{"compound": "adlayer of hfac on Ir(100)", "system": "1.86 nm² cell, hfac: hexafluoroacetylacetonate", "method": "r²SCAN+rVV10//rev-vdW-DF2", "remark": "not checked against measurements; a forced packing, past saturation", "adlayer energy of formation normalised per adsorbate, 3.2 adsorbates per nm², reference gases H2O, CH4, HF and H2 [eV]": 9.25, "adlayer energy of formation normalised per adsorbate, 3.8 adsorbates per nm², reference gases H2O, CH4, HF and H2 [eV]": 9.76}
{"compound": "CH overlayer on Al-terminated D023-ZrAl3(110)", "system": "1.47 nm² surface supercell", "method": "optB88-vdW//rev-vdW-DF2", "remark": "not checked against measurements; the surface itself rearranges; at best metastable in rev-vdW-DF2", "adsorbate formation energy averaged over the layer, 12.2 nm⁻², with chemical potentials set by CH4(g) and H2(g) [eV]": 1.70}
{"compound": "an adlayer of Me-amd on Al/Cu-terminated θ-CuAl2(101)", "system": "1.41 nm² cell, Me-amd: N,N'-dimethylacetamidinate", "method": "RPBE//rev-vdW-DF2", "remark": "not checked against measurements; the surface itself rearranges", "E_f/adsorbate (mean) at 2.1 per nm², gas references CH4, NH3 and H2 [eV]": 4.95, "E_f/adsorbate (mean) at 2.8 per nm², gas references CH4, NH3 and H2 [eV]": 5.09}
{"compound": "atomic F adsorbed on the Al/Cu-terminated (001) surface of η2-CuAl (axis setting b < c < a)", "system": "1.23 nm² surface supercell", "method": "RPBE//rev-vdW-DF2", "remark": "not checked against measurements; the surface itself rearranges; at best metastable in rev-vdW-DF2; may be far too high, as forms that rebuild the surface were set aside", "mean reaction energy per adsorbate for forming the adlayer from F2(g), at 10.6 nm⁻² [eV]": -4.00, "mean reaction energy per adsorbate for forming the adlayer from F2(g), at 13.0 nm⁻² [eV]": -3.88}